Computed values

Formula & Space group & Case & Method & Result \\
\hline
Ge2 Ir1 Ni1 Pd2 & P$\bar{4}$m2 & - & GGA-PBEsol & resistivity times mean free path, ρλ (in the basal plane) 14.17 10⁻¹⁶ Ω m²; resistivity times mean free path, ρλ (along c) 20.86 10⁻¹⁶ Ω m²; Poisson's ratio (Hill average) 0.381; longitudinal speed of sound in a polycrystal 4.687 km/s; transverse speed of sound in a polycrystal 2.055 km/s; elastic Debye temperature 284.9 K \\
Ag1 In1 & P6$_{3}$/mmc & - & r²SCAN & resistivity times mean free path, ρλ (in the basal plane) 8.641 10⁻¹⁶ Ω m²; resistivity times mean free path, ρλ (along c) 9.860 10⁻¹⁶ Ω m² \\
Cu1 Ru1 Sn1 Ti1 & I$\bar{4}$m2 & cell parameters taken from TiRuIrSn & GGA-PBEsol & resistivity times mean free path, ρλ (in the basal plane) 12.01 10⁻¹⁶ Ω m²; resistivity times mean free path, ρλ (along c) 17.35 10⁻¹⁶ Ω m² \\
BaLaPd2 & P4/mmm & - & r²SCAN & resistivity times mean free path, ρλ (in the basal plane) 14.54 10⁻¹⁶ Ω m²; resistivity times mean free path, ρλ (along c) 24.32 10⁻¹⁶ Ω m² \\
SrCaCu2Si2 & P4mm & - & GGA-PBEsol & resistivity times mean free path, ρλ (in the basal plane) 11.37 10⁻¹⁶ Ω m²; resistivity times mean free path, ρλ (along c) 68.15 10⁻¹⁶ Ω m²; Poisson's ratio (Hill average) 0.247; longitudinal speed of sound in a polycrystal 4.845 km/s; transverse speed of sound in a polycrystal 2.810 km/s; elastic Debye temperature 342.4 K \\
C1 Nb1 W1 & P3m1 & - & BEEF-vdW & resistivity times mean free path, ρλ (in the basal plane) 11.42 10⁻¹⁶ Ω m²; resistivity times mean free path, ρλ (along c) 9.572 10⁻¹⁶ Ω m² \\
P3 Ta2 & P$\bar{6}$m2 & - & GGA-PBEsol & resistivity times mean free path, ρλ (in the basal plane) 19.37 10⁻¹⁶ Ω m²; Poisson's ratio (Hill average) 0.274; longitudinal speed of sound in a polycrystal 5.480 km/s; transverse speed of sound in a polycrystal 3.059 km/s; elastic Debye temperature 399.1 K \\
N2 Sc1 Ti1 & R$\bar{3}$m & - & r²SCAN & resistivity times mean free path, ρλ (in the basal plane) 9.671 10⁻¹⁶ Ω m²; resistivity times mean free path, ρλ (along c) 9.867 10⁻¹⁶ Ω m² \\
Ba1 In1 Pt1 Zn1 & R3m & - & r²SCAN & resistivity times mean free path, ρλ (in the basal plane) 18.70 10⁻¹⁶ Ω m²; resistivity times mean free path, ρλ (along c) 74.07 10⁻¹⁶ Ω m² \\
Cu & Fm-3m & -1% uniaxial strain along [001] & GGA-PBEsol & resistivity times mean free path, ρλ (in the basal plane) 6.486 10⁻¹⁶ Ω m²; resistivity times mean free path, ρλ (along c) 6.516 10⁻¹⁶ Ω m²; energy relative to the unstrained cell 0.159 meV/atom; uniaxial stress, positive in tension -0.572 GPa \\
L11 PtCu & - & - & optB88-vdW & resistivity times mean free path, ρλ (in the basal plane) 6.884 10⁻¹⁶ Ω m²; resistivity times mean free path, ρλ (along c) 15.67 10⁻¹⁶ Ω m² \\
LaTiPd2 & P4/mmm & - & GGA-PBEsol & resistivity times mean free path, ρλ (in the basal plane) 8.404 10⁻¹⁶ Ω m²; resistivity times mean free path, ρλ (along c) 18.00 10⁻¹⁶ Ω m² \\